HSE06 run on cubic GaAs, Ga-Ga pair (Ga(As)–Ga(As)), charge 0, spin 1, about Cs symmetry, nucleus: As with 4 Ga at 2.45 to 2.47 Å, 3.98 Å from the atom with the most spin (remark: the ground state is unsure) finished: arsenic-75 quadrupolar coupling constant C_Q = -4.51 MHz, η_EFG = 0.87, spin-up minus spin-down electron count in the atom's Voronoi cell = 0.050 electrons, s contribution to the site's PAW-sphere spin magnetisation = 0.002 electrons, PAW-sphere p spin population of the atom = 0.029 electrons